Compound, Symmetry, Functional, Result
C10H14ClMnN5O5, P-1, r2SCAN+rVV10, minimum Mn–O interatomic distance 2.13 Å
PbTl2SiO4, Pmn21, r2SCAN+rVV10 shifted to the HSE06 gap, "refractive index n (λ → ∞) 2.24; ion-clamped dielectric constant 5.04; refractive index at 589 nm 2.38; double refraction at long wavelengths 0.054; birefringence at 589 nm 0.083; E_onset (direct absorption, α = 1/μm) 3.16 eV"